When AsMgP in C222 ((2,2) superlattice) is calculated with GLLB-SC, the calculated band-gap energy is 2.00 eV.
When a free-standing 2D crystal of CaClSTl (two monolayers in the same orientation, thallium above calcium) is calculated with rev-vdW-DF2 (remark: doubtful), the E_vac − E_CBM is 6.21 eV.
When AsPS₄Sc₆ in Pmmn ((2,2) superlattice) is calculated with r²SCAN, the ΔEf is -1.99 eV/atom.
We ran LDA on Al₂Co₃Fe in P4/mmm and found that its electronic density of states near the Fermi level (within about 0.4 eV) is 0.595 states/eV per atom, its spin polarization near the Fermi level is -21.30 % and its largest single-site spin moment (m_max) is 2.777 μ_B.